{"compound": "rutile SnO2", "system": "tantalum-for-tin substitution adjacent to a vacancy on the oxygen sublattice", "method": "r2SCAN", "lowest energy found relative to the nearest pair (charge +3, 3.61 Å apart) [eV]": -0.23, "lowest energy found relative to the nearest pair (charge +3, 3.81 Å apart) [eV]": -0.05, "lowest energy found relative to the nearest pair (charge +3, 4.26 Å apart) [eV]": -0.26, "lowest energy found relative to the nearest pair (charge +3, 4.67 Å apart) [eV]": -0.11, "lowest energy found relative to the nearest pair (charge +3, 4.83 Å apart) [eV]": -0.26}
{"compound": "CrTeI", "space_group": "Pmmn, orthorhombic", "method": "r2SCAN+rVV10", "energy of formation [eV per atom]": -0.53}
{"compound": "K2TeI6", "space_group": "P21/c", "system": "Sb on Te's site, in equilibrium with the phases into which the crystal would decompose", "method": "r2SCAN+rVV10 with HSE06 band edges", "formation energy with Fermi level in mid gap [eV]": 0.31}
{"compound": "α-Al2O3", "system": "nitrogen-for-oxygen substitution adjacent to copper in an interstitial position", "method": "HSE06", "metastable transition level above valence band (+4/+3) [eV]": 0.08, "metastable transition level below conduction band (+4/+3) [eV]": 8.02}
{"compound": "SrP7", "space_group": "P2_1/c, monoclinic", "system": "(0 0 1) surface plane, P-terminated, with P, P, P, P and P beneath", "method": "r2SCAN", "outer atoms move out from slab middle (P) [Å]": -1.58}
{"compound": "ordered Mg0.5Cd0.5Te", "space_group": "Amm2, orthorhombic", "system": "(0 1 0) surface plane, terminated by half a layer of CdTe, with MgTe beneath, from the bulk band edges", "method": "HSE06", "electron affinity [eV]": 3.12}
{"compound": "CdMgSe (88.6% Cd)", "space_group": "P6_3mc, hexagonal", "system": "disordered solid solution", "method": "r2SCAN+rVV10", "mean nearest neighbour distances (Cd–Se) [Å]": 2.64, "mean nearest neighbour distances (Mg–Se) [Å]": 2.57}
{"compound": "NbFeMg2O6", "space_group": "R3, rhombohedral", "system": "(11-20) surface plane, O-terminated, with O, O and Mg2FeNb beneath, from the bulk band edges", "method": "r2SCAN+U", "electron affinity [eV]": 4.30}